Simulation summary

When the reaction HfCp2Me2 → HfC11H13* + CH3* (HfCp2Me2 = bis(cyclopentadienyl)dimethylhafnium) at a full inhibitor layer of acetylacetone (enol) (bound by Hacac → C5H7O2* + ½ H2; 2.7 per nm²), less one molecule per cell, on bare copper(111) (1.48 nm² cell) is calculated with rev-vdW-DF2//r²SCAN+rVV10 (remark: not checked against measurements; the inhibitors move aside, over an unknown barrier), the ΔE, separated reactants → adsorbed products is -0.24 eV.

We ran HSE06-D3(BJ)//r²SCAN+rVV10 on the reaction O-[C3H9Si]* + Si(NCO)4 → O-Si(NCO)3* + [C3H9Si]NCO at a full inhibitor layer of (dimethylamino)trimethylsilane (bound by SiMe3(NMe2) + H* → SiC3H9* + C2H7N; 2.8 per nm²) on a-SiO2 slab with 4.1 surface OH per nm² (1.45 nm² cell) (remark: not checked against measurements; one patch of a glass that a learned potential made; the slab has a lower form) and found that its ΔE, separated reactants → adsorbed products is -0.64 eV.

When the reaction [C6H6N]* + Co(CO)3(NO) → [C6H6N]Co(CO)2(NO)* + CO at a full inhibitor layer of aniline (bound by aniline → C6H6N* + ½ H2; 4.5 per nm²) on bare TiN(100) (1.78 nm² cell) is calculated with r²SCAN+rVV10 (remark: not checked against measurements), the ΔE, separated reactants → adsorbed products is 2.12 eV and the E(separated products) − E(separated reactants) is 2.13 eV.

We ran optB88-vdW//r²SCAN+rVV10 on the reaction MoCl5 → MoCl4* + Cl* on m-HfO2(-111) with surface hydroxyls present as bridging OH (2.3 nm⁻²) and terminal OH (2.3 nm⁻²) (1.31 nm² cell) (remark: not checked against measurements; other bonds change too) and found that its ΔE, separated reactants → adsorbed products is -3.37 eV.

When the reaction Ru(tmm)(CO)3 → C7H5O3Ru* + H* (by C-H scission; Ru(tmm)(CO)3 = tricarbonyl(trimethylenemethane)ruthenium) at a full inhibitor layer of FC6H4NH2 (bound by FC6H4NH2 → C6H5NF* + ½ H2; 2.5 per nm²) on bare ruthenium(0001) (1.57 nm² cell) is calculated with rev-vdW-DF2//r²SCAN+rVV10 (remark: not checked against measurements), the ΔE, separated reactants → adsorbed products is 0.42 eV.

When the reaction RuCp2 → C10H9Ru* + H* (by C-H scission, with the H going to the surface's O; RuCp2 = bis(cyclopentadienyl)ruthenium) on O-precovered W(110) (θ = 0.5 ML, threefold hollows, 2×1 structure) (1.13 nm² cell) is calculated with r²SCAN+rVV10 (remark: not checked against measurements), the ΔE, separated reactants → adsorbed products is -0.50 eV.

When the reaction Ru(tmm)(CO)3 → C7H5O3Ru* + H* (by C-H scission, and then H2O leaves to the gas; Ru(tmm)(CO)3 = tricarbonyl(trimethylenemethane)ruthenium) at a full inhibitor layer of aniline (bound by aniline + OH* → C6H6N* + H2O; 3.6 per nm²), less one molecule per cell, on wz-CoO(0001) with 5.7 bridging OH nm⁻², as a model of the native oxide on cobalt (1.40 nm² cell) is calculated with r²SCAN+rVV10 (remark: not checked against measurements; other bonds change too), the ΔE, separated reactants → adsorbed products is 0.43 eV and the E(separated products) − E(separated reactants) is 1.07 eV.

When the reaction O-H* + Ru(dmbd)(CO)3 → O-Ru(CO)3(dmbd·H)* (Ru(dmbd)(CO)3 = tricarbonyl(2,3-dimethylbutadiene)ruthenium) on hydroxylated (0001) face of hexagonal wurtzite ZnO with OH in bridging positions at 5.6 groups per nm² (1.08 nm² cell) is calculated with r²SCAN+rVV10 (remark: not checked against measurements; the polar slab has an unscreened field), the annealed-surface reaction energy, separated reactants to adsorbed products is -0.98 eV.

When the reaction Mo(CO)2(NO)* + H2 → MoH(CO)2(NO)* + H* (with that H on an atom that held the fragment) on amorphous WO3 with 4.1 OH per nm² (a model of tungsten's native oxide), carrying the product of O-H* + Mo(MeCp)(CO)2(NO) → O-Mo(CO)2(NO)* + MeCpH (1.46 nm² cell) is calculated with optB88-vdW//r²SCAN+rVV10 (remark: not checked against measurements; one patch of a glass that a learned potential made; the path was followed in a higher electronic state; the precursor's own reaction is doubtful), the ΔE, separated reactants → adsorbed products is 0.97 eV.

When the reaction Si-H* + Ru(tmm)(CO)3 → Si-Ru(CO)3(tmm·H)* (Ru(tmm)(CO)3 = tricarbonyl(trimethylenemethane)ruthenium) at a full inhibitor layer of butanethiol (bound by BuSH + NH2* → C4H9S* + NH3; 3.4 per nm²) on NH2/H-terminated Si(100)-(2×1) (one of each per dimer, all NH2 on the same side of the dimer row) (1.18 nm² cell) is calculated with rev-vdW-DF2//r²SCAN+rVV10 (remark: not checked against measurements), the ΔE, separated reactants → adsorbed products is 0.45 eV.

When the reaction Ge-H* + AsH3 → Ge-AsH2* + H2 on Ge(100)-(2×1) with two H per dimer, one on each dimer atom (1.28 nm² cell) is calculated with optB88-vdW//r²SCAN+rVV10 (remark: not checked against measurements), the ΔE, separated reactants → adsorbed products is -0.67 eV, the E(separated products) − E(separated reactants) is -0.62 eV and the ΔE_des (gaseous product) is 0.05 eV.

We ran rev-vdW-DF2//r²SCAN+rVV10 on the reaction CH3O3S* + H2 → MeSO3H + H* at a full inhibitor layer of methanesulfonic acid (bound by MeSO3H → CH3SO3* + ½ H2; 5.9 per nm²) on bare molybdenum(110) (1.54 nm² cell) (remark: r2SCAN+rVV10 missed its lab check on layers' densities and losses) and found that its ΔE, separated reactants → adsorbed products is 0.18 eV, its E(separated products) − E(separated reactants) is 1.30 eV and its ΔE_des (gaseous product) is 1.12 eV.

We ran rev-vdW-DF2//r²SCAN+rVV10 on the reaction MoOCl3* + H2 → MoHOCl2* + HCl on amorphous MoO3 with 4.1 OH per nm² (a model of molybdenum's native oxide), carrying the product of MoOCl4 → MoOCl3* + Cl* (1.46 nm² cell) (remark: not checked against measurements; one patch of a glass that a learned potential made; the precursor's own reaction is doubtful) and found that its ΔE, separated reactants → adsorbed products is 1.03 eV and its E(separated products) − E(separated reactants) is 0.91 eV.